Computed values

DFT-r2SCAN gives AlPtRh in I4mm, no. 107 a minimum rhodium–aluminum bond distance d_min of 2.52 angstrom and a minimum platinum–aluminum bond distance d_min of 2.59 angstrom. DFT-r2SCAN gives Mg5Pt4Au in P4/mmm a minimum magnesium–platinum bond distance d_min of 2.71 angstrom and a minimum magnesium–gold bond distance d_min of 2.85 angstrom. r²SCAN+rVV10 gives PaI2Br2 in Pbam a minimum protactinium–bromine bond distance d_min of 2.70 angstrom and a minimum protactinium–iodine bond distance d_min of 3.09 angstrom. DFT-r2SCAN predicts that CoGe4Ir2 in C2/m, no. 12 has a minimum cobalt–germanium bond distance d_min of 2.35 angstrom and a minimum iridium–germanium bond distance d_min of 2.41 angstrom. DFT-r2SCAN gives CoPdY2 in P4/mmm, no. 123 a minimum yttrium–cobalt bond distance d_min of 2.95 angstrom and a minimum yttrium–palladium bond distance d_min of 3.02 angstrom. r²SCAN+U gives Sr2CoGe2O7 in P-421m a minimum germanium–oxygen bond distance d_min of 1.72 angstrom, a minimum cobalt–oxygen bond distance d_min of 1.96 angstrom and a minimum strontium–oxygen bond distance d_min of 2.57 angstrom. DFT-r2SCAN predicts that Al4Ba2CuPd in Amm2, no. 38 has a minimum copper–aluminum bond distance d_min of 2.49 angstrom, a minimum palladium–aluminum bond distance d_min of 2.56 angstrom, a minimum barium–palladium bond distance d_min of 3.31 angstrom and a minimum barium–copper bond distance d_min of 3.35 angstrom. DFT-r2SCAN gives As4La3Pd4 in Immm, no. 71 a minimum palladium–arsenic bond distance d_min of 2.45 angstrom, a minimum lanthanum–arsenic bond distance d_min of 3.21 angstrom and a minimum lanthanum–palladium bond distance d_min of 3.21 angstrom. DFT-r2SCAN gives YTi2Ga4 in I4/mmm a closest Ga–Ga contact distance of 2.60 angstrom, a closest Ti–Ti contact distance of 2.76 angstrom and a minimum yttrium–gallium bond distance d_min of 2.89 angstrom. DFT-r2SCAN gives O10PbSiTeZn4 in Pnma, no. 62 a minimum silicon–oxygen bond distance d_min of 1.62 angstrom, a minimum zinc–oxygen bond distance d_min of 1.89 angstrom, a minimum tellurium–oxygen bond distance d_min of 1.92 angstrom and a minimum lead–oxygen bond distance d_min of 2.30 angstrom. DFT-r2SCAN gives YCmS3 in Cmcm, no. 63 a minimum yttrium–sulfur bond distance d_min of 2.67 angstrom and a minimum Cm–S interatomic distance of 2.76 angstrom. r²SCAN+rVV10 gives C8H12O2 in P21/c, no. 14 a minimum carbon–hydrogen bond distance d_min of 1.09 angstrom and a minimum carbon–oxygen bond distance d_min of 1.44 angstrom.